Gd₃OsO₇ (space group Amm2, orthorhombic) / r2SCAN and HSE06 / elastic constant (C44): 85.5 GPa / elastic constant (C55): 68.4 GPa / elastic constant (C66): 97.3 GPa
SrIrTeO6 (space group P312) / r2SCAN and HSE06 / elastic constant (C11): 225 GPa / elastic constant (C12): 121 GPa / elastic constant (C13): 57.8 GPa / elastic constant (C33): 105 GPa / elastic constant (C44): 38.6 GPa / elastic constant (C15): -15.5 GPa
MgIn2HfO6 (space group R3) / r2SCAN meta-GGA / elastic constant (C11): 294 GPa / elastic constant (C12): 141 GPa / elastic constant (C13): 105 GPa / elastic constant (C33): 236 GPa / elastic constant (C44): 71.4 GPa / elastic constant (C14): 11.2 GPa
MgZn₂CrN₄ (space group Pmn2₁, orthorhombic) / r2SCAN meta-GGA / elastic constant (C11): 242 GPa / elastic constant (C12): 124 GPa / elastic constant (C13): 107 GPa / elastic constant (C22): 245 GPa / elastic constant (C23): 101 GPa / elastic constant (C33): 267 GPa
Mg₂ScSbO₆ (space group R3, rhombohedral) / r2SCAN meta-GGA / elastic constant (C15): -6.2 GPa
BeSnN2 (space group I-42d) / r2SCAN meta-GGA / elastic constant (C11): 254 GPa / elastic constant (C12): 134 GPa / elastic constant (C13): 123 GPa / elastic constant (C33): 257 GPa / elastic constant (C44): 136 GPa / elastic constant (C66): 138 GPa
CaP₂N₄ (space group Cc, monoclinic) / r2SCAN meta-GGA / elastic constant (C46): -8.4 GPa
MgZnTe₂ (space group Cm, monoclinic) / r2SCAN+rVV10 and r2SCAN / elastic constant (C11): 72.0 GPa / elastic constant (C12): 28.2 GPa / elastic constant (C13): 34.1 GPa / elastic constant (C22): 69.0 GPa / elastic constant (C23): 33.5 GPa / elastic constant (C33): 67.4 GPa
LiBO₂ (space group I4̄2d, tetragonal) / r2SCAN meta-GGA / elastic constant (C11): 344 GPa / elastic constant (C12): 42.2 GPa / elastic constant (C13): 135 GPa / elastic constant (C33): 241 GPa / elastic constant (C44): 174 GPa / elastic constant (C66): 108 GPa
CrW₂Se₂S₄ (space group R3m, rhombohedral) / PBEsol+U / elastic constant (C44): 7.0 GPa / elastic constant (C55): 6.9 GPa / elastic constant (C66): 57.7 GPa / elastic constant (C15): -0.6 GPa / elastic constant (C25): 0.6 GPa / elastic constant (C35): 0.0 GPa
BaBPO5 (space group P3221) / r2SCAN meta-GGA / elastic constant (C11): 147 GPa / elastic constant (C12): 59.6 GPa / elastic constant (C13): 40.4 GPa / elastic constant (C33): 238 GPa / elastic constant (C44): 36.3 GPa / elastic constant (C14): -4.3 GPa
NaGaCl₄ (space group P2₁2₁2₁, orthorhombic) / r2SCAN+rVV10 and r2SCAN / elastic constant (C44): 6.8 GPa / elastic constant (C55): 8.9 GPa / elastic constant (C66): 8.1 GPa
HgZnS₂ (space group Pmc2₁, orthorhombic) / r2SCAN meta-GGA / elastic constant (C11): 94.8 GPa / elastic constant (C12): 53.1 GPa / elastic constant (C13): 43.7 GPa / elastic constant (C22): 100 GPa / elastic constant (C23): 48.4 GPa / elastic constant (C33): 122 GPa
InGa₃Se₄ (space group P6₃mc, hexagonal) / r2SCAN+rVV10 and r2SCAN / elastic constant (C11): 93.3 GPa / elastic constant (C12): 26.6 GPa / elastic constant (C13): 10.5 GPa / elastic constant (C33): 33.7 GPa / elastic constant (C44): 9.3 GPa
GaAl2VO6 (space group R3) / r2SCAN+U and HSE06 / elastic constant (C11): 427 GPa / elastic constant (C12): 191 GPa / elastic constant (C13): 133 GPa / elastic constant (C33): 395 GPa / elastic constant (C44): 106 GPa / elastic constant (C14): 15.0 GPa
Ag₂HgSiSe₂S₂ (space group C2, monoclinic) / r2SCAN meta-GGA / elastic constant (C46): 0.7 GPa
AgMgPO₄ (space group I4̄, tetragonal) / r2SCAN meta-GGA / elastic constant (C11): 103 GPa / elastic constant (C12): 54.9 GPa / elastic constant (C13): 66.5 GPa / elastic constant (C33): 89.6 GPa / elastic constant (C44): 20.5 GPa / elastic constant (C66): 20.8 GPa
BaGeO₃ (space group P2₁2₁2₁, orthorhombic) / r2SCAN meta-GGA / elastic constant (C44): 17.9 GPa / elastic constant (C55): 23.7 GPa / elastic constant (C66): 41.9 GPa
Al₂SbP (space group I4̄2d, tetragonal) / r2SCAN+rVV10 and r2SCAN / elastic constant (C11): 110 GPa / elastic constant (C12): 53.5 GPa / elastic constant (C13): 54.5 GPa / elastic constant (C33): 109 GPa / elastic constant (C44): 53.0 GPa / elastic constant (C66): 52.1 GPa
CrSnSbO₆ (space group P4₂nm, tetragonal) / r2SCAN+U and HSE06 / elastic constant (C11): 276 GPa / elastic constant (C12): 186 GPa / elastic constant (C13): 148 GPa / elastic constant (C33): 465 GPa / elastic constant (C44): 114 GPa / elastic constant (C66): 218 GPa
MgZnTi₂O₆ (space group R3, rhombohedral) / r2SCAN meta-GGA / elastic constant (C15): 1.2 GPa
SrGeOS₂ (space group P2₁2₁2₁, orthorhombic) / r2SCAN meta-GGA / elastic constant (C44): 22.4 GPa / elastic constant (C55): 26.3 GPa / elastic constant (C66): 20.7 GPa
NbOF3 (space group P212121) / r2SCAN meta-GGA / elastic constant (C11): 50.4 GPa / elastic constant (C12): 21.8 GPa / elastic constant (C13): 11.5 GPa / elastic constant (C22): 76.7 GPa / elastic constant (C23): 27.7 GPa / elastic constant (C33): 73.9 GPa
zinc-blende GaSb (space group F-43m) / r2SCAN+rVV10 and r2SCAN / elastic constant (C11): 88.8 GPa / elastic constant (C12): 39.7 GPa / elastic constant (C44): 44.2 GPa; vs experiment: C11 88.42 GPa (zincblende, 298 K), C12 40.37 GPa, C44 43.3 GPa (zincblende, single crystal)